{"compound": "Ta3Nb3V2N8", "space_group": "P3m1", "system": "-3% uniaxial strain along [11-20]", "method": "DFT-PBEsol", "atomic volume [A^3/atom]": 10.0}